According to r²SCAN, a Zn atom (bonded to 4 O; 2.85 Å from the defect) at an O vacancy holding one H (charge +1; as H on metal; the missing O was bonded to 2 In and 1 Ga; nearest metals Ga at 1.9 Å, In at 2.3 Å, In at 2.6 Å, Zn at 2.8 Å and In at 3.1 Å) in InGaZnO4 (amorphous, quench rate = 270 K/ps) (remark: such values missed their lab check; a learned potential made the glass) has a ⁶⁷Zn C_Q of 24.0 MHz and an EFG tensor asymmetry of 0.59.